According to ωB97M-V//ωB97X-D3(BJ), gaseous SiH3(iPr-amd) (name: (N,N'-diisopropylacetamidinato)silane) has a N 2p character of the orbital vacated on vertical ionization of 81 %, a C 2p character of the orbital vacated on vertical ionization of 11 %, a H 1s character of the orbital vacated on vertical ionization of 5 % and a r_rms (ionized orbital, vertical ionization) of 1.9 angstrom. At the ωB97M-V//ωB97X-D3(BJ) level, gaseous SnCl(NH2)2 (name: diamidochlorotin) shows a N 2p character of the orbital vacated on vertical ionization of 36 %, a Sn 5s character of the orbital vacated on vertical ionization of 25 %, a Sn 5p character of the orbital vacated on vertical ionization of 24 %, a Cl 3p character of the orbital vacated on vertical ionization of 10 %, a fraction of the vertically ionized orbital outside the occupied free-atom shells of 4 % and a r_rms (ionized orbital, vertical ionization) of 2.0 angstrom. At the ωB97M-V//ωB97X-D3(BJ) level, gaseous GaCl2(NC4H8) (name: dichloro(pyrrolidino)gallium) shows a N 2p character of the orbital vacated on vertical ionization of 69 %, a H 1s character of the orbital vacated on vertical ionization of 12 %, a C 2p character of the orbital vacated on vertical ionization of 7 %, a Ga 4p character of the orbital vacated on vertical ionization of 4 % and a r_rms (ionized orbital, vertical ionization) of 1.6 angstrom. At the ωB97M-V//ωB97X-D3(BJ) level, gaseous BMe2(NMe2) (name: (dimethylamino)dimethylborane) shows a N 2p character of the orbital vacated on vertical ionization of 63 %, a H 1s character of the orbital vacated on vertical ionization of 20 %, a B 2p character of the orbital vacated on vertical ionization of 9 %, a C 2p character of the orbital vacated on vertical ionization of 7 % and a r_rms (ionized orbital, vertical ionization) of 1.6 angstrom. At the ωB97M-V//ωB97X-D3(BJ) level, gaseous Zn(NMe2)2 (name: bis(dimethylamido)zinc) shows a N 2p character of the orbital vacated on vertical ionization of 75 %, a H 1s character of the orbital vacated on vertical ionization of 18 % and a r_rms (ionized orbital, vertical ionization) of 1.5 angstrom. At the ωB97M-V//ωB97X-D3(BJ) level, gaseous MoO2(NH2)2 (name: diamidodioxomolybdenum) shows a N 2p character of the orbital vacated on vertical ionization of 93 %, an O 2p character of the orbital vacated on vertical ionization of 6 % and a r_rms (ionized orbital, vertical ionization) of 1.9 angstrom. At the ωB97M-V//ωB97X-D3(BJ) level, gaseous Ti(NEtMe)4 (name: tetrakis(ethylmethylamido)titanium) shows a N 2p character of the orbital vacated on vertical ionization of 75 %, a H 1s character of the orbital vacated on vertical ionization of 12 %, a C 2p character of the orbital vacated on vertical ionization of 7 % and a r_rms (ionized orbital, vertical ionization) of 2.2 angstrom. At the ωB97M-V//ωB97X-D3(BJ) level, gaseous GeF4(NMe3) (name: tetrafluoro(trimethylamine)germanium) shows a N 2p character of the orbital vacated on vertical ionization of 48 %, a H 1s character of the orbital vacated on vertical ionization of 18 %, a F 2p character of the orbital vacated on vertical ionization of 17 %, a C 2p character of the orbital vacated on vertical ionization of 11 % and a r_rms (ionized orbital, vertical ionization) of 1.8 angstrom. At the ωB97M-V//ωB97X-D3(BJ) level, gaseous Hf(NMe2)(OH)3 (name: (dimethylamido)trihydroxohafnium) shows a N 2p character of the orbital vacated on vertical ionization of 68 %, a H 1s character of the orbital vacated on vertical ionization of 18 %, a Hf 5d character of the orbital vacated on vertical ionization of 6 % and a r_rms (ionized orbital, vertical ionization) of 1.6 angstrom. According to ωB97M-V//ωB97X-D3(BJ), gaseous Zr(NMe2)(OH)3 (name: (dimethylamido)trihydroxozirconium) has a N 2p character of the orbital vacated on vertical ionization of 67 %, a H 1s character of the orbital vacated on vertical ionization of 17 %, a Zr 4d character of the orbital vacated on vertical ionization of 7 % and a r_rms (ionized orbital, vertical ionization) of 1.6 angstrom. According to ωB97M-V//ωB97X-D3(BJ), gaseous SiMe3(NMe2) (name: (dimethylamino)trimethylsilane (DMATMS)) has a N 2p character of the orbital vacated on vertical ionization of 68 %, a H 1s character of the orbital vacated on vertical ionization of 17 %, a C 2p character of the orbital vacated on vertical ionization of 11 % and a r_rms (ionized orbital, vertical ionization) of 1.7 angstrom. At the ωB97M-V//ωB97X-D3(BJ) level, gaseous SiF4(NMe3) (name: tetrafluoro(trimethylamine)silicon) shows a N 2p character of the orbital vacated on vertical ionization of 50 %, a H 1s character of the orbital vacated on vertical ionization of 18 %, a F 2p character of the orbital vacated on vertical ionization of 14 %, a C 2p character of the orbital vacated on vertical ionization of 10 % and a r_rms (ionized orbital, vertical ionization) of 1.7 angstrom. According to ωB97M-V//ωB97X-D3(BJ), gaseous SnMe3(NH2) (name: amidotrimethyltin) has a N 2p character of the orbital vacated on vertical ionization of 72 %, a C 2p character of the orbital vacated on vertical ionization of 20 % and a r_rms (ionized orbital, vertical ionization) of 1.8 angstrom. According to ωB97M-V//ωB97X-D3(BJ), gaseous ZnCl(NEt2) (name: chloro(diethylamido)zinc) has a N 2p character of the orbital vacated on vertical ionization of 74 %, a H 1s character of the orbital vacated on vertical ionization of 18 % and a r_rms (ionized orbital, vertical ionization) of 1.5 angstrom. According to ωB97M-V//ωB97X-D3(BJ), gaseous NHF2 (name: difluoroamine) has a N 2p character of the orbital vacated on vertical ionization of 47 %, a F 2p character of the orbital vacated on vertical ionization of 39 %, a N 2s character of the orbital vacated on vertical ionization of 10 % and a r_rms (ionized orbital, vertical ionization) of 1.2 angstrom. According to ωB97M-V//ωB97X-D3(BJ), gaseous PCl2(NHtBu) (name: (tert-butylamino)dichlorophosphine) has a N 2p character of the orbital vacated on vertical ionization of 40 %, a Cl 3p character of the orbital vacated on vertical ionization of 24 %, a P 3p character of the orbital vacated on vertical ionization of 13 %, a P 3s character of the orbital vacated on vertical ionization of 9 %, a C 2p character of the orbital vacated on vertical ionization of 7 % and a r_rms (ionized orbital, vertical ionization) of 2.0 angstrom.